DFT results

Compound  Space group  Case  Functional  Remark  Result
AuNaTe  No. 194  Zn_Au defect, substituted fraction x = 1/8  PBEsol+D3(BJ)  doubtful: it includes the strain energy of another functional's geometry  substitutional energy 0.28 eV
Rh2CrTe4  No. 12  (001) slab, thickness t = 11.8 Å  LDA  -  net magnetization 0.36 Bohr magnetons per atom
YGe3  No. 63  (100) slab, thickness t = 4.0 Å  PBEsol  -  work function Φ 4.24 eV
beta-TiBa2O4  -  In_Ti defect, substituted fraction x = 1/4  RS-DDH  doubtful  calculated widest gap in the density of states around E_F 3.075 eV
CuPt6Zr  No. 123  Pt_Zr (q = 0) defect, pure-element reservoirs, 32-atom supercell  r2SCAN  -  energy of formation 4.80 eV
Pt3VS2Se6  -  free-standing 2D crystal  r²SCAN+rVV10  -  max. atomic spin moment m_s 1.267 μ_B
AlAuCaSr  No. 38  -  r2SCAN  -  calculated VBM–CBM gap 0.00 eV
Fe4RuV5  No. 123  -  r2SCAN  doubtful  cell volume per atom 12.7 Å^3/atom
LaLu2TaO7  Cmcm  Nb substituting for Ta, 1 in 4  r2SCAN  -  a-axis lattice constant 7.462 Å; lattice parameter b 10.45 Å; c-axis length 7.531 Å; ⟨d_NN⟩ (dopant site, 6-fold coordination) 1.989 Å; relative variation of the volume per atom -0.032 %
TaTi2NbAl4  I4/mmm  -  PET-OMAD-S (machine-learned potential)  -  formation enthalpy -0.33 eV/atom
TaHfB4  No. 191  Sc_Hf defect, substituted fraction x = 1/4  AM05  doubtful: it includes the strain energy of another functional's geometry  substitutional energy -0.30 eV
AlZn3Y4  No. 47  -  HSE12s  -  N(E) within ~0.4 eV of E_F 0.608 states/eV per atom
CoNb2  -  (101) surface slab, ≈10 Å thick, Co → Ni substitution at the outermost Co sites  r2SCAN  -  calculated VBM–CBM gap 0.00 eV
Na2RbCsS2  No. 99  Pb_Na defect, substituted fraction x = 1/8  r2SCAN  -  net spin magnetization integrated over the cell 1 μ_B; max. atomic spin moment m_s 0.256 μ_B
Re7U4Si6  No. 229  V_U (q = 0) defect, pure-element reservoirs, 34-atom supercell  HSE06  doubtful: it includes the strain energy of another functional's geometry  energy of formation 4.65 eV
AgNa2Cl3  No. 139  (001) slab, thickness t = 8.3 Å  PBEsol  -  E_surf 0.15 J m⁻²
MoAl₄  No. 8  bismuth incorporated on the aluminum sublattice (site 1 of 7), 2.08% Bi  r2SCAN  -  N(E) within ~0.4 eV of E_F 0.269 states/eV per atom
Ga6Sr  No. 123  -  MACE-MPA-0 (machine-learned potential)  -  cell volume per atom 21.5 Å^3/atom
GaRh3La2Si4  No. 115  V_Rh (q = 0) defect (5-fold site), 30-atom supercell  TM  -  N(E) within ~0.4 eV of E_F 0.502 states/eV per atom
HgCdMgTe3  No. 115  V_Cd (q = 0) defect, 24-atom supercell  DD-RSH-CAM  doubtful: the moment doesn't fit the electron count, so bands are partly filled on this k-mesh  calculated widest gap in the density of states around E_F 0.889 eV; calculated ε(lowest unoccupied) − ε(highest occupied) 0.000 eV; net spin magnetization integrated over the cell 0.750 μ_B; max. atomic spin moment m_s 0.218 μ_B
Ge2SiC  No. 6  V_Si (q = 0) defect (next to 2 Ge and 2 Si), pure-element reservoirs, 24-atom supercell  PBEsol  -  energy of formation 1.01 eV
GaAl2N3  P4/nmm  -  r2SCAN  -  a-axis lattice constant 2.898 Å; c-axis length 12.33 Å
ZnMg2SSe2  No. 36  Sb_Se defect, substituted fraction x = 1/16  HSE06  -  calculated widest gap in the density of states around E_F 1.494 eV; calculated ε(lowest unoccupied) − ε(highest occupied) 1.172 eV; net spin magnetization integrated over the cell 1 μ_B; max. atomic spin moment m_s 0.302 μ_B
ScY4P5  No. 87  O_i (q = 0) defect, pure-element reservoirs, 30-atom supercell  r2SCAN  -  energy of formation -2.03 eV